hexagonal AlCuS₂ [P6₃/mmc, hexagonal]
functional: PBEsol
calculated lowest direct band-gap energy E_dir: 1.533 eV
observed: AlCuS2 (chalcopyrite, I-42d): band gap = 3.49 eV (300 K, direct, electroreflectance)

Ni3ISn2N [R3m], -1.5% uniaxial strain along [1-100]
functional: vdW-DF-cx
DOS near EF (about ±0.2 eV): 0.469 states/eV per atom

trigonal Ge₆Si₅Sn [P3m1, trigonal], ε_biax = -3% in the (0001) plane
functional: PET-OMat-S (machine-learned potential)
energy difference ΔE with respect to the unstrained lattice: 21.37 meV/atom
average in-plane stress (tensile positive): -5.096 GPa

orthorhombic CrMnO₄ [Cmmm, orthorhombic], pressure: 5 GPa
functional: rSCAN
total magnetic moment per atom: 0.17 μB per atom
observed: Mn0.5Cr0.5O2 (alloy, orthorhombically distorted rutile, CaCl2 type, Pnnm) at ambient pressure: saturation moment per atom = 0.107 μB

TlAlPAs [P3m1]
functional: PBE+D3
lowest optical-branch frequency at the BZ center (negative for an imaginary mode): 46.33 cm-1

rhombohedral Ni₃Ru₂Si₈Ta₂ [R3m, rhombohedral]
functional: MACE-MPA-0 (machine-learned potential)
c44: 37.60 GPa

orthorhombic Ag₅Cl₂PS₄ [Amm2, orthorhombic]
functional: PBEsol
longest P–X distance (X = first-shell neighbor): 2.080 angstrom

ZrNb2IrSi4 [Pm]
functional: LDA
remark: doubtful: it includes the strain energy of another functional's geometry
E_f: -0.60 eV atom⁻¹

trigonal C₆NbSi₅ [P3m1, trigonal], +1.6% biaxial (0001) strain at constant perpendicular cell length
functional: GFN1-xTB (tight binding)
DOS near EF (about ±0.4 eV): 0.303 states/eV per atom
energy difference ΔE with respect to the unstrained lattice: 8.601 meV/atom
average in-plane stress (tensile positive): 6.958 GPa

monoclinic Bi₅KO₁₈V₄ [Cm, monoclinic]
functional: PBE+U
unit-cell parameter a: 5.930 angstrom
unit cell dimension b: 23.69 angstrom
cell parameter along the c axis: 5.956 angstrom
lattice angle β of the conventional cell: 101.4 deg

tetragonal InN₄Sc₂Y [I-4m2, tetragonal], -0.8% [110] uniaxial strain
functional: PET-OMat-S (machine-learned potential)
atomic volume: 12.7 A^3/atom

tetragonal O₆Pb₂TiZr [P4mm, tetragonal]
functional: HSE06
calculated lowest direct band-gap energy E_dir: 4.033 eV

monoclinic Si₄TiZr [C2/m, monoclinic], ε_biax = +0.8% in the (100) plane
functional: PBEsol
longest Si–X distance (X = first-shell neighbor): 2.876 angstrom
strain perpendicular to the (100) plane: -0.595 %

delta-TiH2 [Fm-3m], -2.25% biaxial strain in the (110) plane, other dimensions held
functional: PBE
lowest optical-branch frequency at the BZ center (negative for an imaginary mode): 1138 cm-1

hexagonal-diamond Ge [P63/mmc], -2.4% biaxial strain in the (10-10) plane, other dimensions held
functional: PBE0
remark: doubtful: the step to a band edge, which was taken from another method's bands, may not hold here
calculated bandgap energy: 0.00 eV

CsRbCl8 [Pc], +0.75% biaxial strain in the (100) plane
functional: PBE
energy difference ΔE with respect to the unstrained lattice: -0.219 meV/atom
average in-plane stress (tensile positive): 0.052 GPa

monoclinic HgMg₃Se₄ [Pm, monoclinic]
functional: HSE06+D3(BJ)
calculated bandgap energy: 2.18 eV

monoclinic GeHfN₈Si₃Sn [Pm, monoclinic]
functional: PBEsol
electron effective mass: 0.37 m0

rhombohedral AlInO₃ [R32, rhombohedral], ε_biax = -1.5% in the (0001) plane
functional: PBEsol
energy difference ΔE with respect to the unstrained lattice: 6.649 meV/atom
average in-plane stress (tensile positive): -6.590 GPa

tetragonal CrN₂Nb [P4/mmm, tetragonal]
functional: PBE
remark: doubtful: it includes the strain energy of another functional's geometry
E_f: -0.70 eV atom⁻¹

HfMo₂Se₅Te, two-dimensional (2D) nanosheet
functional: PBEsol
work function Φ: 4.97 eV

orthorhombic Co₂Ni₅ [Immm, orthorhombic], +2% [100] uniaxial strain, lateral dimensions fixed
functional: PET-OMat-S (machine-learned potential)
energy difference ΔE with respect to the unstrained lattice: 4.412 meV/atom
longitudinal stress in uniaxial tension (+) or compression (−): 6.343 GPa

rhombohedral HfLi₈O₆ [R-3, rhombohedral], ε_biax = +2.4% in the (11-20) plane
functional: PBEsol
atomic volume: 9.0 A^3/atom

tetragonal HfO₄Ti [P-4m2, tetragonal], lattice parameters set to HfZrO₄ values
functional: PBE
calculated bandgap energy: 2.04 eV
observed: HfO4Ti (orthorhombic, Pbcn): optical gap = 3.42 eV (nanostructure, nanocrystalline sputtered film, allowed indirect transition, optical transmission)